Simulation summary

| formula | system | functional | remark | result |
|---|---|---|---|---|
| a-HfO2 slab with 6.7 surface OH per nm² | reaction O-H* + Hf(NMe2)4 → O-Hf(NMe2)3* + HNMe2 (Hf(NMe2)4 = tetrakis(dimethylamido)hafnium) at a full inhibitor layer of butyltrihydroxysilane (bound by Si(nBu)(OH)3 + OH* → SiC4H11O3* + H2O; 4.2 per nm²), 1.19 nm² of surface per supercell | rev-vdW-DF2//r2SCAN+rVV10 | not checked against measurements; from a constrained structure, not a true saddle; one patch of a glass that a learned potential made; other bonds change too; the reference layer relaxed to a lower form | saddle-point energy relative to the isolated reactants 5.55 eV; activation barrier from the adsorbed state 6.22 eV; change in transition-state energy due to the inhibitor (inhibited − uninhibited, most favorable site on each) 7.22 eV |
| bare TiN(100) surface | reaction [C6H5N]H* + Ru(EtCp)(NC4H4) → [C6H5N]Ru(NC4H4)* + EtCpH (Ru(EtCp)(NC4H4) = (ethylcyclopentadienyl)(pyrrolyl)ruthenium) at a full inhibitor layer of aniline (bound by aniline → C6H6N* + ½ H2; 4.5 per nm²), less one molecule per cell,, 1.78 nm² of surface per supercell | optB88-vdW//r2SCAN+rVV10 | not checked against measurements; from a constrained structure, not a true saddle | saddle-point energy relative to the isolated reactants 2.36 eV; activation barrier from the adsorbed state 3.13 eV |
| clean W(110) | reaction Mo(CO)6 → Mo(CO)5* + CO* at a full inhibitor layer of 1-octanethiol (bound by OctSH → C8H17S* + ½ H2; 6.1 per nm²), 1.48 nm² of surface per supercell | rev-vdW-DF2//r2SCAN+rVV10 | not checked against measurements; the inhibitors move aside, over an unknown barrier; the top may be a constrained point on the way into the layer | saddle-point energy relative to the isolated reactants 5.17 eV; change in transition-state energy due to the inhibitor (inhibited − uninhibited, most favorable site on each) 10.01 eV |
| Ru(0001) + (2×2)-O_hcp at θ = 1/4 | reaction MoO2Cl2 → MoO2Cl* + Cl* at a full inhibitor layer of aniline (bound by aniline → C6H6N* + ½ H2; 4.0 per nm²), 1.76 nm² of surface per supercell | rev-vdW-DF2//r2SCAN+rVV10 | not checked against measurements; from a constrained structure, not a true saddle; the inhibitors move aside, over an unknown barrier; the top may be a constrained point on the way into the layer | saddle-point energy relative to the isolated reactants 0.77 eV; activation barrier from the adsorbed state 1.34 eV |
| clean Cu(111) | reaction HfCp(OMe)3 → Hf(C5H5)(OMe)2* + OMe* (HfCp(OMe)3 = (cyclopentadienyl)trimethoxohafnium) at a full inhibitor layer of acetylacetone (enol) (bound by Hacac → C5H7O2* + ½ H2; 2.7 per nm²), less one molecule per cell,, 1.48 nm² of surface per supercell | rev-vdW-DF2//r2SCAN+rVV10 | not checked against measurements; a lower path may exist; the inhibitors move aside, over an unknown barrier | saddle-point energy relative to the isolated reactants 0.24 eV; activation barrier from the adsorbed state 0.69 eV; change in transition-state energy due to the inhibitor (inhibited − uninhibited, most favorable site on each) 0.41 eV |
| a-SiO2 slab with 4.1 surface OH per nm² | reaction [C6H5O]* + MoCl5 → Cl* + [C6H5O]MoCl4 at a full inhibitor layer of phenol (bound by phenol + OH* → C6H5O* + H2O; 4.1 per nm²), less one molecule per cell,, 1.45 nm² of surface per supercell | rev-vdW-DF2//r2SCAN+rVV10 | not checked against measurements; an unconfirmed saddle; one patch of a glass that a learned potential made; the slab has a lower form | saddle-point energy relative to the isolated reactants 0.93 eV; activation barrier from the adsorbed state 1.54 eV |